Computed values

The Br interstitial in Ni3Si [Pm-3m, no. 221] (kick-out configuration with Br on the Si site, in equilibrium with 1 bar HBr and 1 bar H2, provided no compound precipitates) was studied in PBEsol on rescaled r²SCAN geometries (remark: not checked against measurements; the small cell strains the interstitial, raising its energy), where its log₁₀ ceq (dissolved Br atoms per host atom, T = 100 °C) equals -111.1, its log₁₀ ceq (dissolved Br atoms per host atom, T = 400 °C) equals -63.4 and its log₁₀ ceq (dissolved Br atoms per host atom, T = 800 °C) equals -41.2.